DFT results

1. RuCuAl4 [R-3m], (11-20) surface, 8.1 Å film: r²SCAN E_surf 1.48 J m⁻²
2. Mg5Se2Te3 [C2/m], (100) surface, 9.2 Å film: PBEsol+D3 (remark: doubtful: it includes the strain energy of another functional's geometry) E_surf 0.70 J m⁻²
3. PdPtSi [P-62m, No. 189], (10-10) slab, 11.2 Å thick film: PET-OMat-S (machine-learned potential) E_surf 1.50 J m⁻²
4. Ga4P2AsSb [R3m], (11-20) surface, 6.1 Å film: PBE E_surf 0.56 J m⁻²